First-principles data

Q: What does r2SCAN meta-GGA give for SrAg2Te2(10-11) (space group P-3m1, #164) (7.1 Å thick layer)?
A: The electron affinity χ is 3.06 eV.

Task: estimate the r2SCAN+D4 result for a Br dopant on a S site (BrS) in KLiS (space group P63/mmc, #194) (1/8 substitution).
Answer: energy of substitution 1.61 eV

Q: What does GAM give for a (110) thin film of NbPt2 (about 10 Å thick, with hafnium in place of the outermost niobium)?
A: The N(E) within ~0.2 eV of E_F is 0.559 states/eV per atom.

Q: What does r2SCAN meta-GGA give for Cd4ZnS5 (space group Imm2)?
A: The effective mass of electrons is 0.16 m₀.